| Formula | Space group | Case | Method | Remark | Result |
|---|---|---|---|---|---|
| LaFeCoB2 | I-4m2, no. 119 | neutral Fe antisite on the Co site, 25-atom cell | PBEsol | - | density of states within about 0.4 eV of the Fermi energy 0.742 states/eV per atom |
| Sc6Mn3Al2GaC3 | C2/m, no. 12 | - | PBEsol+DMFT | - | theoretical electronic band gap 0.0 eV |
| Co2Pd2Ni | I4mm | - | HSE06 | - | density of states within about 0.2 eV of the Fermi energy 0.349 states/eV per atom; spin polarization ratio near the Fermi energy -29.78 %; maximum atom-resolved spin moment 2.259 Bohr magnetons |
| Cd7HgS2Se6 | P3m1, no. 156 | neutral Cd-site vacancy (site 2 of 3), 32-atom cell | WC | doubtful: the moment doesn't fit the electron count, so bands are partly filled on this k-mesh | theoretical width of the largest electronic gap close to EF 0.634 eV; theoretical highest occupied to lowest unoccupied eigenvalue gap 0.000 eV |
| InNbO4 | P2/c, no. 13 | Ge substituting for Nb, 1 in 4 | OFR2 | - | net spin magnetisation per cell 1 Bohr magnetons; maximum atom-resolved spin moment 0.286 Bohr magnetons |
| Zr6GaBi | Pm-3 | - | GAM | - | density of states within about 0.4 eV of the Fermi energy 1.250 states/eV per atom |
| Ta8NiB6 | Amm2, no. 38 | middle pair | r²SCAN+SOC | - | density of states within about 0.4 eV of the Fermi energy 0.475 states/eV per atom |
| Zr3Ti5PN7 | C222 | middle pair | r²SCAN | - | density of states within about 0.4 eV of the Fermi energy 0.461 states/eV per atom |
| NaAcPb2S4 | I4/mmm, no. 139 | (100) facet, 11.8 Å film | BEEF-vdW | - | electron affinity 2.8 eV |
| MgTaGe | - | (001)-oriented slab, about 14 Å thick (on the ordered crystal's own axes) | r²SCAN | - | density of states within about 0.2 eV of the Fermi energy 0.542 states/eV per atom |
| CaZn | P63/mmc, no. 194 | Li substituting for Zn (site 2 of 2), 1 in 16 | PBEsol | - | substitutional energy 0.7 eV |
| Ga2AlAs2Sb | Pm, no. 6 | neutral As-site vacancy (site 4 of 4), 24-atom cell | r²SCAN | - | theoretical highest occupied to lowest unoccupied eigenvalue gap 0.000 eV |
| Sc4CSe3 | Cmmm, no. 65 | neutral Sc-site vacancy (13-fold site), 32-atom cell, from the pure elements | SevenNet-l3i5 (machine-learned potential) | - | formation energy 2.8 eV |
| Mg2SeI2 | - | P substituting for Se in a sheet, 1 in 9 | PBEsol | - | theoretical width of the largest electronic gap close to EF 2.513 eV; theoretical highest occupied to lowest unoccupied eigenvalue gap 0.000 eV |
| MgRh3In2 | Cmmm | (010) surface, 13.4 Å film | PBEsol | - | theoretical electronic band gap 0.0 eV |
| Sc2In3Ga3N8 | Cm, no. 8 | neutral Ga-site vacancy (site 3 of 3), 32-atom cell, from the pure elements | HSE06 | doubtful: the cell, or its vacuum, may be too small for this result | formation energy 6.7 eV |
| Co2Pt6Ni | Fmmm, no. 69 | - | MACE-MPA-0 (machine-learned potential) | - | wavenumber of the lowest-lying optical phonon at the Brillouin zone centre (negative if imaginary) 87.98 cm⁻¹ |
| Sc3CoAu2 | P4/mmm | Zn substituting for Au, 5.56% Zn | r²SCAN | - | density of states within about 0.4 eV of the Fermi energy 0.589 states/eV per atom; spin polarization ratio near the Fermi energy 13.82 %; maximum atom-resolved spin moment 1.426 Bohr magnetons |
| Cd3SeTe2 | Cm, no. 8 | neutral Cd-site vacancy (site 4 of 6), 36-atom cell, from the pure elements | PET-OMat-S+D3(BJ) (machine-learned potential) | - | formation energy 2.3 eV |
| LaYFe2CGe2 | Cm, no. 8 | - | PET-OMat-S (machine-learned potential) | without LO-TO splitting | ω_max(Γ) 842 cm⁻¹ |
| Sr2Pd3ZnSi4 | C222 | Ga substituting for Si (site 3 of 3), 1 in 12 | PBEsol | - | substitutional energy 0.1 eV |
| LaPt6Ga4 | P-6m2 | Si substituting for Ga (9-fold site), 1 in 12 | PBEsol | - | density of states within about 0.4 eV of the Fermi energy 0.412 states/eV per atom |
| Ca2SnSe4 | Pbam | (010) surface, 5.8 Å film | r²SCAN+SOC | - | electron affinity 4.0 eV |
| ordered Ta2W2.5Mo0.5 | P4/mmm, no. 123 | - | BEEF-vdW | doubtful: it includes the strain energy of another functional's geometry | formation energy from the elements -0.1 eV atom⁻¹ |